Calculated properties

Q: What does RPBE at r2SCAN's lattice give for the O-B pair (O_{C}–B_{C}) in 4H-SiC (4H polytype, charge state 0, point group Cs)?
A: The average distance between the defect O atom and 2 neighboring Si atoms is 1.845 angstrom and the average distance between the defect B atom and 4 neighboring Si atoms is 1.913 angstrom.

Task: estimate the HSE result for the vacancy-Ca pair (Va_{Ga}–Ca_{Ga}) in beta-Ga2O3 (space group C2/m, monoclinic) (on Ga bonded to 4 O at 1.84 Å on average and Ga bonded to 6 O at 2.00 Å on average, magnetization 2 μB per cell at charge 0 and 1 μB per cell at charge -1) (remark: the same atoms are lower as another defect; from an extrapolated curve; such barriers missed their lab check, and real ones can be far lower).
Answer: classical barrier for electron capture at charge state 0 (configuration-coordinate diagram) 0.28 eV

Q: What does ωB97M(2) with measured sublimation enthalpies give for the reaction Rh(MeCp)(chd)(g) + 12 H2O(g) → Rh(s) + C6H6(g) + 6 CO2(g) + 33/2 H2(g) (chd: 1,3-cyclohexadiene) (remark: the same calculation in ωB97M-V missed its lab check)?
A: The ΔH_298K for the reaction is 4.57 eV.

Task: estimate the GGA-PBEsol result for the band of the antisymmetric N-C stretch of CH3 bonded to N (mixed with the rock of CH3 bonded to N; 3 modes per cell) at the reacting site after the step O-H* + Mo(NMe2)4 → O-Mo(NMe2)3* + HNMe2 on α-cristobalite SiO2(101) with a single-silanol density of 4.9 nm⁻² (1.6 nm² per periodic cell) (remark: not checked against measurements; the product may have lower forms; rough, from few k-points).
Answer: sum of the two in-plane components of the infrared intensity per cell 73 km/mol